DFT results

Compound  Symmetry  Case  Functional  Remark  Smallest-magnitude principal value of the ¹¹B hyperfine tensor [MHz]  ¹¹B principal hyperfine component A2 (intermediate in magnitude) [MHz]  Largest-magnitude principal value of the ¹¹B hyperfine tensor [MHz]  Core spin-polarisation contribution to the ¹¹B Fermi contact term [MHz]
h-BN  P63/mmc, no. 194  pair made of interstitial H and interstitial H (H_{i}–H_{i}), at the measured lattice, charge +1, spin 1/2, about Cs symmetry, nucleus: B with 3 N at 1.43 to 1.46 Å, 2.95 Å from the atom with the most spin, mean of 2 alike  hybrid DFT (HSE06)  this charge is never the stable one; in a test radical the isotropic part was over 25% off the all-electron value  -2.76  -3.82  -5.98  -0.51